According to HSE06//r²SCAN+rVV10, the removal of one surface atom as SiCl3(g) on Si(111)-(2×2) with adatoms and rest atoms and 7.8 HCl nm⁻² adsorbed on the initially clean surface (A = 1.53 nm² per surface cell) (remark: not checked against measurements; a rebuilt layer, which a real surface needn't reach; an upper bound) has a lowest removal energy found among the sites, with any ligands supplied by the surface of 2.14 eV.
At the r2SCAN meta-GGA level, an O atom (neighbours Zn at 2.00 Å (which has 4 O), Zn at 2.08 Å (6 O), In at 2.11 Å (5 O), In at 2.16 Å (5 O); 2.46 Å from the defect) at an O vacancy (charge +2; the missing O was bonded to 2 In and 1 Zn; nearest metals In at 2.3 Å, Zn at 2.6 Å, Zn at 2.8 Å, In at 2.9 Å and Zn at 3.2 Å) in amorphous In-Ga-Zn oxide (In:Ga:Zn = 2:1:2) (remark: such values missed their lab check; a learned potential made the glass) shows a ¹⁷O quadrupolar coupling constant C_Q of 2.28 MHz and an electric-field-gradient (EFG) asymmetry η of 0.76.
According to harmonic transition-state theory on optB88-vdW//rev-vdW-DF2, chd(ads) → cyclo[CH$_2$CHCHCHCHCH](ads) + H(ads) on CH$_3$-precovered Ru(0001) (5.9 CH$_3$ per nm²) (1.02 nm² cell, chd: 1,3-cyclohexadiene) (remark: the same calculation in rev-vdW-DF2 missed its lab check on clean surfaces' barriers; may be too fast, as any rise to the separated fragments isn't counted) has a log10(k$_f$/s⁻¹) at 200 °C of 10.4, a log10(k$_f$/s⁻¹) at 300 °C of 10.9 and a log10(k$_f$/s⁻¹) at 400 °C of 11.3.
At the r²SCAN molecular dynamics level, one impact of a neutral 35 eV Ar atom on amorphous SiO2 with 4.1 Si-CH3 per nm² (incident along the normal, on a line that passes 0.98 Å from H 1.2 Å above the top and 1.54 Å from H 1.4 Å above the top, slab at 0 K) (remark: the total energy wasn't well conserved; one trajectory, not a mean; a learned potential made the glass) shows a final KE of the retained atoms (t = 485 fs) of 8.79 eV, an end-of-run PE gain (after 485 fs) of 7.82 eV and an E$_{diss}$ (damping into the surrounding solid, end of the 485 fs run) of 19.20 eV.